Computed values

DFT (r2SCAN) predicts that Al₂Mn (space group Cmcm) (remark: not the ground state) has a lattice constant a of 3.714 Å, a cell length b of 12.05 Å and a lattice parameter c of 3.736 Å.

hybrid DFT (HSE06) gives a neutral Si-on-C antisite defect (SiC) (site 1 of 6) in NbTa₂Si₃C₆ (space group P3m1) (36-atom cell) a DOS near EF (about ±0.4 eV) of 0.159 states/eV per atom.

hybrid DFT (HSE06) predicts that a Ca dopant on a Rb site (CaRb) in RbTe (space group Pbam) (1 in 16) (remark: doubtful: the cells may be in different spin or electronic states, so their differences needn't come from the stated change) has a calculated largest Eg near the Fermi energy of 0.803 eV.

HSE12 gives SrMgRh4 (space group F-43m) a bulk modulus K of 140 GPa.

SOGGA11 gives Zr substituting for Ni (8-fold site) in Ti3Ni4 (space group R-3) (6.25% Zr) a DOS near EF (about ±0.4 eV) of 1.065 states/eV per atom.

DFT (PBEsol) predicts that Al₆Rh₅Ru (space group Immm) has a bulk modulus K of 215 GPa.

hybrid DFT (HSE06) predicts that NbBi₂NaO₆(010) (space group P2₁/c) (9.1 Å film) has a calculated lowest direct bandgap of 3.461 eV.

HSEsol gives In₃NPSb (space group Cm) a DOS near EF (about ±0.4 eV) of 0.130 states/eV per atom.

hybrid DFT (HSE06) gives Al₄P₂AsSb (space group P3m1) a lattice constant a of 4.017 Å, a lattice parameter c of 13.25 Å, a crystal density of 3.288 g/cm3, an avg. NN distance rNN of 2.431 Å and a smallest interatomic separation of 2.383 Å.

MACE-MPA-0 (machine-learned potential) gives ZnCd₂S₂Te(100) (space group Imm2) (6.2 Å film) (remark: doubtful: the cells may differ in a second way, such as a distortion that only some of them made, so their differences needn't come from the stated change) an E_surf of 0.27 J m⁻².

DFT (r2SCAN) predicts that a neutral Mo vacancy defect (VMo) in IrCr₄Mo (space group F4̄3m) (24-atom cell) has a DOS near EF (about ±0.4 eV) of 0.977 states/eV per atom.

hybrid DFT (HSE06) gives a Pb dopant on an Al site (PbAl) in Al₃NiTa₂ (space group R3̄m) (1 in 12) a substitution energy E_sub of 2.58 eV.